{"formula": "amorphous Si51Sr30Zr19 oxynitride with 19% N", "xc": "r2SCAN+rVV10", "remark": "a learned potential made the glass", "electronic dielectric constant": 3.21, "static dielectric constant (electronic + ionic)": 10.8}
{"formula": "amorphous Si78Al22 oxynitride with 21% N", "xc": "r2SCAN+rVV10", "remark": "a learned potential made the glass", "electronic dielectric constant": 2.65, "static dielectric constant (electronic + ionic)": 5.59}
{"formula": "amorphous As43Sb18Se39", "xc": "r2SCAN+rVV10", "remark": "a learned potential made the glass", "electronic dielectric constant": 11.8, "static dielectric constant (electronic + ionic)": 19.6}
{"formula": "amorphous 52SnO2-35ZnO-13WO3 (mol%)", "xc": "r2SCAN+rVV10", "remark": "a learned potential made the glass", "electronic dielectric constant": 4.29, "static dielectric constant (electronic + ionic)": 15.9}
{"formula": "amorphous 47.1Al2O3-18.2B2O3-26.4GeO2-8.3TiO2 (mol%)", "xc": "r2SCAN+rVV10", "remark": "a learned potential made the glass", "electronic dielectric constant": 2.83, "static dielectric constant (electronic + ionic)": 8.03}
{"formula": "amorphous 65Ta2O5-35Ga2O3 (mol%)", "xc": "r2SCAN+rVV10", "remark": "a learned potential made the glass", "electronic dielectric constant": 3.76, "static dielectric constant (electronic + ionic)": 14.8}
{"formula": "amorphous 61.4HfO2-20.5Al2O3-18.1SiO2 (mol%)", "xc": "r2SCAN+rVV10", "remark": "a learned potential made the glass", "electronic dielectric constant": 3.57, "static dielectric constant (electronic + ionic)": 13.0}
{"formula": "amorphous 63.4SiO2–36.6SrO (mol%)", "xc": "r2SCAN+rVV10", "remark": "a learned potential made the glass", "electronic dielectric constant": 2.54, "static dielectric constant (electronic + ionic)": 7.69}
{"formula": "amorphous Ge35Si26Se39", "xc": "r2SCAN+rVV10", "remark": "a learned potential made the glass", "electronic dielectric constant": 11.0, "static dielectric constant (electronic + ionic)": 15.5}
{"formula": "amorphous 60.2SnO2-32.3SiO2-7.5Al2O3 (mol%)", "xc": "r2SCAN+rVV10", "remark": "a learned potential made the glass", "electronic dielectric constant": 3.33, "static dielectric constant (electronic + ionic)": 10.8}
{"formula": "amorphous As37Ge24Se39", "xc": "r2SCAN+rVV10", "remark": "a learned potential made the glass", "electronic dielectric constant": 9.93, "static dielectric constant (electronic + ionic)": 13.4}
{"formula": "amorphous 87.2HfO2-10.3MgO-2.6La2O3 (mol%)", "xc": "r2SCAN+rVV10", "remark": "a learned potential made the glass", "electronic dielectric constant": 4.29, "static dielectric constant (electronic + ionic)": 20.8}